{"formula": "As2BaNbNi", "sg": "I-4m2", "xc": "r2SCAN-L", "near-Fermi-level density of states (DOS, window half-width ≈ 0.2 eV) [states/eV per atom]": 0.778}
{"formula": "CMoNbRu", "sg": "P-6m2", "xc": "hybrid DFT (HSE06)", "near-Fermi-level density of states (DOS, window half-width ≈ 0.2 eV) [states/eV per atom]": 0.470}
{"formula": "AuGa3Mg2", "sg": "Pmm2", "xc": "HSE12+SOC", "remark": "doubtful: the k-mesh, or the interpolation on it, may be too coarse", "near-Fermi-level density of states (DOS, window half-width ≈ 0.2 eV) [states/eV per atom]": 0.206}
{"formula": "Ti6In2P", "sg": "P-62m", "xc": "HISS", "near-Fermi-level density of states (DOS, window half-width ≈ 0.2 eV) [states/eV per atom]": 0.377}
{"formula": "Ag5Li", "sg": "Pmmm", "xc": "r2SCAN+SOC", "near-Fermi-level density of states (DOS, window half-width ≈ 0.2 eV) [states/eV per atom]": 0.258}
{"formula": "Ta2WSiC4", "sg": "P3m1", "case": "+0.8% biaxial strain in the (0001) plane", "xc": "OFR2", "near-Fermi-level density of states (DOS, window half-width ≈ 0.2 eV) [states/eV per atom]": 0.497, "total energy per atom referenced to zero strain [meV atom⁻¹]": 1.473, "mean biaxial stress (tension positive) [GPa]": 2.416}
{"formula": "AgCu4Pt4Ti", "sg": "Pmmm", "xc": "optB88-vdW", "near-Fermi-level density of states (DOS, window half-width ≈ 0.2 eV) [states/eV per atom]": 0.526}
{"formula": "Pt3SeS3Te2", "sg": "P3m1", "case": "+2.4% biaxial strain in the (0001) plane, other dimensions held", "xc": "HSE06+D3(BJ)", "near-Fermi-level density of states (DOS, window half-width ≈ 0.2 eV) [states/eV per atom]": 0.297, "total energy per atom referenced to zero strain [meV atom⁻¹]": 19.27, "mean biaxial stress (tension positive) [GPa]": 6.446}
{"formula": "CdPd2Pt", "sg": "P4/mmm", "xc": "DFT (LDA)", "near-Fermi-level density of states (DOS, window half-width ≈ 0.2 eV) [states/eV per atom]": 0.885, "mean Fermi velocity ⟨vF⟩ [10⁵ m/s]": 3.841, "Voigt–Reuss–Hill shear modulus [GPa]": 51.21, "aggregate Young's modulus Y (VRH) [GPa]": 141.9, "second-order elastic constant C11 [GPa]": 249.7, "second-order elastic constant C12 [GPa]": 172.1}
{"formula": "CuIr2Zr", "sg": "P4/mmm", "xc": "hybrid DFT (HSE06)", "near-Fermi-level density of states (DOS, window half-width ≈ 0.2 eV) [states/eV per atom]": 0.595, "mean Fermi velocity ⟨vF⟩ [10⁵ m/s]": 4.285, "Voigt–Reuss–Hill shear modulus [GPa]": 107.7, "aggregate Young's modulus Y (VRH) [GPa]": 280.1, "second-order elastic constant C11 [GPa]": 344.2, "second-order elastic constant C12 [GPa]": 165.6}
{"formula": "B20 NiSi", "sg": "P213", "xc": "DFT (LDA)", "near-Fermi-level density of states (DOS, window half-width ≈ 0.2 eV) [states/eV per atom]": 0.321}
{"formula": "Hf2SnN", "sg": "P63/mmc", "case": "on the lattice of Hf2GeN", "xc": "TM", "near-Fermi-level density of states (DOS, window half-width ≈ 0.2 eV) [states/eV per atom]": 0.360}
{"formula": "orthorhombic nickel monogermanide", "case": "+0.8% isotropic strain within the (010) plane", "xc": "mBEEF", "near-Fermi-level density of states (DOS, window half-width ≈ 0.2 eV) [states/eV per atom]": 0.312}
{"formula": "AgCuZr4", "sg": "P4/mmm", "xc": "optB86b-vdW", "near-Fermi-level density of states (DOS, window half-width ≈ 0.2 eV) [states/eV per atom]": 0.705}
{"formula": "CaGaTiZn", "sg": "F-43m", "xc": "SCAN+rVV10", "near-Fermi-level density of states (DOS, window half-width ≈ 0.2 eV) [states/eV per atom]": 0.661, "mean Fermi velocity ⟨vF⟩ [10⁵ m/s]": 2.703, "spin polarization near the Fermi level [%]": 48.62, "largest local magnetic moment (spin contribution) [Bohr magnetons]": 0.982}
{"formula": "W2V2CN3", "sg": "Cmmm", "case": "on the lattice of Ti2V2CN3", "xc": "hybrid DFT (HSE06)", "near-Fermi-level density of states (DOS, window half-width ≈ 0.2 eV) [states/eV per atom]": 0.493}